With HISS, we obtain for monoclinic NbW3S3Se5 [No. 6] a DOS near EF (about ±0.4 eV) of 0.166 states/eV per atom.
Calculations on a substitutional Pt impurity at the Au site (site 1 of 2) in rhombohedral Ba8RhAu4 [No. 166] (1 in 8) with r2SCAN+SOC yield a DOS near EF (about ±0.4 eV) of 0.708 states/eV per atom.
Calculations on a substitutional P impurity at the Se site (site 4 of 4) in monoclinic HfZr2TaSe8 [No. 12] (1 in 16) with mBEEF yield a DOS near EF (about ±0.4 eV) of 0.306 states/eV per atom.
Calculations on a neutral Au vacancy defect (5-fold site) in tetragonal Ba2Au3Sn4Ge [No. 115] (30-atom cell) with TM yield a DOS near EF (about ±0.4 eV) of 0.415 states/eV per atom.
With r2SCAN, we obtain for tetragonal V3CrPt4 [No. 139] (remark: doubtful) a DOS near EF (about ±0.4 eV) of 0.824 states/eV per atom, a spin polarization near EF of -6.04 %, an isotropic shear modulus μ (Hill approximation) of 124.6 GPa, an E_Hill of 312.2 GPa, a highest zone-center phonon frequency of the computed cell of 260.1 cm⁻¹ and a largest on-site spin moment of 2.893 μB.
With HSE12, we obtain for a substitutional Se impurity at the Te site in rhombohedral La2PTe [No. 166] (1 in 7) a DOS near EF (about ±0.4 eV) of 0.322 states/eV per atom.
With rVV10, we obtain for a substitutional Zn impurity at the Ti site in monoclinic ordered Zr0.5Ti0.5Se2 [No. 10] (1 in 4) a DOS near EF (about ±0.4 eV) of 0.372 states/eV per atom.
With BEEF-vdW, we obtain for a substitutional Y impurity at the La site (site 1 of 2) in orthorhombic Ca3La3Sn4 [No. 38] (1 in 9) a DOS near EF (about ±0.4 eV) of 0.658 states/eV per atom.
With PBEsol, we obtain for orthorhombic Sr2Pd4CuGe3 [No. 21] a DOS near EF (about ±0.4 eV) of 0.523 states/eV per atom.
Calculations on monoclinic RhPt2Sn4 [No. 12] with vdW-DF2 yield a DOS near EF (about ±0.4 eV) of 0.369 states/eV per atom.
With r2SCAN, we obtain for RuAlO4 [P21/c] a DOS near EF (about ±0.4 eV) of 0.253 states/eV per atom, a spin polarization near EF of 31.61 % and a largest on-site spin moment of 1.629 μB.
With HSE06, we obtain for monoclinic TiSn3S4Te4 [No. 12] a DOS near EF (about ±0.4 eV) of 0.252 states/eV per atom.
Calculations on tetragonal SrLa3Mg2 [No. 123] with mBEEF yield a DOS near EF (about ±0.4 eV) of 1.122 states/eV per atom.
With r2SCAN, we obtain for cubic Hf4BN3 [No. 221] a DOS near EF (about ±0.4 eV) of 0.261 states/eV per atom.
Calculations on Pa3As4 [I-43d] with rMS-RPBEl yield a DOS near EF (about ±0.4 eV) of 1.558 states/eV per atom.
Calculations on a substitutional Sb impurity at the Sn site in rhombohedral ScFe2SnO6 [No. 146] (1 in 4) with PBEsol yield a DOS near EF (about ±0.4 eV) of 0.620 states/eV per atom, a spin polarization near EF of 0.81 %, a M_tot per cell of 0.135 μB and a largest on-site spin moment of 3.508 μB.